{"compound": "monoclinic C6H4S4", "space_group": "P2_1/c, monoclinic", "method": "r2SCAN+D3(BJ)", "theoretical energy gap [eV]": 1.42}